We ran r²SCAN on tetragonal Cr1 Mn2 V1 (P4/mmm) and found that its net spin moment is 0.2 μB per atom. We ran r²SCAN+U on orthorhombic Cs2 F5 Ti1 (Pmmm) and found that its net spin moment is 0.0 μB per atom. When triclinic Eu1 Np1 O8 P2 (P1̄) is calculated with r²SCAN, the net spin moment is 0.8 μB per atom. When Sc5Zn4In (P4/mmm) is calculated with r²SCAN, the net spin moment is 0.0 μB per atom.